- the second transition state in the aqueous cleavage of the W-O bond of WO2(OH)-OWO2OH (a cluster model of WO3) by NH3, 3 further explicit waters, etchant at 1 mol/L, a path on which the metal first binds the new group; at this point: W-O breaks: ωB97M-V/SMD//B3LYP-D4 partial charge on the central W from IAO population analysis 2.09 e, q_IAO(leaving O) -0.80 e